Computed values

crystal & space group & case & theory & energy release (−ΔE) on reactive uptake of CH4 [eV per molecule] & first-step gravimetric CH4 capacity [%] & energy release (−ΔE) on reactive uptake of N2 [eV per molecule] & first-step gravimetric N2 capacity [%] & energy release (−ΔE) on reactive uptake of O2 [eV per molecule] & first-step gravimetric O2 capacity [%] \\
\hline
cubic IrRuY2 & Fm-3m, no. 225 & species: CH4 N2 O2 & r2SCAN meta-GGA & 2.60 & 0.70 & 6.55 & 0.6 & 12.05 & 0.8 \\